Computed values

HSE06 ΔSCF on r2SCAN+rVV10 geometries predicts that an In atom (in C2H7InNO; bonded to O and N, and to 2 O of the surface) of the adsorbed product of the step O-In(NMe2)2* + H2O → O-In(NMe2)(OH)* + HNMe2 (earlier: In(NMe2)3 monomer binds at O-H and loses NMe2 as HNMe2) on amorphous InGaZnO4 with 6.9 OH groups/nm² (surface coverage 0.86 nm⁻²) (remark: its lab check passed, but had no case like this; one small patch, and a learned potential made the glass; the surface is metastable, as it has a lower form; the product may have lower forms) has an EB(In 3d5/2) − EB(substrate In 3d5/2) of 0.97 eV.
r2SCAN ΔSCF on r2SCAN+rVV10 geometries gives a surface In atom (bonded to 3 O and 4 F; 1.9 Å below the surface's top heavy atom) of fluorinated bixbyite In2O3(111) at a coverage of 10.1 F atoms nm⁻² (remark: its lab check passed, but had no case like this; one of several forms of this termination) an EB(In 3d5/2) − EB(substrate In 3d5/2) of 0.68 eV, an In 3d5/2 XPS shift due to initial-state effects, measured from the substrate's own peak of 0.29 eV and a core-hole screening contribution to the In 3d5/2 BE shift relative to the substrate signal of 0.39 eV.
RPBE ΔSCF on r2SCAN+rVV10 geometries predicts that an In atom (bonded to 4 Mo of the surface) of reacted InCl3 (split into In (on Mo) and 3 × Cl (on Mo)) on clean Mo(110) surface (surface coverage 0.89 nm⁻²) (remark: not checked against measurements; other products may be lower) has an In 3d5/2 binding energy shift relative to In bonded to 3 Cl in gas-phase InCl3, with the work function of the adsorbate-free surface added of -5.30 eV.